DFT results

1. ordered Hf0.5Zr0.5O2 [P-1, #2], Pb_Zr, ordered phase of the alloy: HSE06 d_min(Pb–O), q = 0 2.10 angstrom, displacement of Pb from the lattice site in charge state 0 0.04 angstrom, d_min(Pb–O), q = -2 2.25 angstrom, displacement of Pb from the lattice site in charge state -2 0.11 angstrom
2. vapor-phase oxidative addition Rh(Me-amd)(CO) + CH3CH2I ⟶ Rh(Me-amd)(C2H5)I(CO), Me-amd: N,N'-dimethylacetamidinate: ωB97X-D3(BJ) Hirshfeld charge on Rh in the product 0.39 e